Simulation summary

- Sc₂Zr₂Se₃S₃ (No. 6): r²SCAN formation energy -1.86 eV/atom
- MnAl₆Si₂ (No. 189): OFR2 formation energy -0.02 eV/atom
- In₆GaSb₇ (No. 146): r²SCAN formation energy -0.24 eV/atom
- CdSn₄S₂Te₃ (No. 139): HSE formation energy -0.28 eV/atom